DFT results

Q: What does HSE06 give for a neutral indium monovacancy in Ni6In2BiSb (nickel indium bismuth antimonide) [P-6m2] (30-atom supercell)?
A: The density of states within about 0.4 eV of the Fermi level is 0.440 states/eV per atom.

Task: estimate the PBEsol result for a neutral rubidium monovacancy in Rb2TcCl6 (rubidium technetium chloride) [Fm-3m] (36-atom supercell).
Answer: density of states within about 0.4 eV of the Fermi level 0.850 states/eV per atom

Task: estimate the GAM result for Sr4TaTi3O12 [Im-3m].
Answer: density of states within about 0.4 eV of the Fermi level 0.184 states/eV per atom

Q: What does LDA give for a substitutional silicon impurity at the carbon site (site 2 of 2) in Sc8C4N [R-3m] (dopant: Si, 25%) (remark: doubtful: the average over energy may be far from the value at the Fermi level itself, and can even change the other way)?
A: The density of states within about 0.4 eV of the Fermi level is 0.698 states/eV per atom.